vdW-DF2 gives SnCl4 on clean Mo(110) (coverage 0.89 per nm², reacted: split into Sn (on Mo) and 4 × Cl (on Mo), 4 Sn-Cl bonds opened) a shortest Sn-Mo bond length between adsorbate and surface of 2.83 angstrom.